Within r2SCAN meta-GGA, H-containing P_C complex near the SiO2/4H-SiC(11-20) interface (depth 2.1 Å in 4H-SiC, interface 1) (remark: one site in one model; not checked against measurements) is found to have an E_bind(H) w.r.t. H_i 6.8 Å into 4H-SiC, positive if bound, E_F = E_midgap of 4H-SiC of 2.42 eV and an energy gained by moving H from an interstitial site 6.8 Å into 4H-SiC to the bound site, E_F at the conduction-band edge of 4H-SiC of 0.65 eV.